Computed values

According to r2SCAN+D3(BJ), a S dopant on an O site (S(O)) (next to 2 Al and 2 Mg) in orthorhombic Al2MgO4 (Cmcm) (1/40 substitution) has a substitutional energy of 6.14 eV.
According to DFT (r2SCAN), a Cu dopant on a Cr site (Cu(Cr)) in tetragonal Cr2V3 (I4/mmm) (1/10 substitution) has a substitutional energy of 0.03 eV.
According to DFT-PBEsol, a Hf dopant on a Nb site (Hf(Nb)) in tetragonal Al3Pd2Nb (P4/mmm) (1/4 substitution) has a substitutional energy of -0.30 eV.
According to mBEEF, a Nb dopant on a Ta site (Nb(Ta)) in a sheet of TaTe2 (1/12 substitution) (remark: doubtful: it includes the strain energy of another functional's geometry) has a substitutional energy of -0.69 eV.
According to hybrid DFT (HSE06), a Sn dopant on an Al site (Sn(Al)) (site 3 of 4) in triclinic Al7Ti3 (P-1) (1/21 substitution) has a substitutional energy of 0.81 eV.
At the DFT (r2SCAN) level, a Sb dopant on a S site (Sb(S)) (site 3 of 7) in monoclinic Zn2HgCd4S7 (Cm) (1/21 substitution) shows a substitutional energy of 2.79 eV.
At the MACE-MPA-0 (machine-learned potential) level, an As dopant on a Co site (As(Co)) in Heusler AlCo2Ta (1/16 substitution) shows a substitutional energy of 2.20 eV.
According to r2SCAN+rVV10, a Cr dopant on a Si site (Cr(Si)) in tetragonal Zr2Si (I4/mcm) (1/8 substitution) has a substitutional energy of 4.04 eV.
According to MACE-MPA-0 (machine-learned potential), an In dopant on an Au site (In(Au)) in monoclinic Au4Yb (C2/m) (1/24 substitution) has a substitutional energy of -0.01 eV.
According to hybrid DFT (HSE06), a Ta dopant on a Sr site (Ta(Sr)) in tetragonal La4Sr (I4/mmm) (1/5 substitution) has a substitutional energy of 2.94 eV.
At the BEEF-vdW level, a Na dopant on a Ca site (Na(Ca)) in orthorhombic CuCa2O3 (Immm) (1/10 substitution) (remark: doubtful: it includes the strain energy of another functional's geometry) shows a substitutional energy of 2.98 eV.
At the PET-MAD-S 1.6 (machine-learned potential) level, Ga substituting for Al (13-fold site) in Ti6Ir7Al16 (Fm-3m) (1 in 16) shows a substitutional energy of 0.62 eV.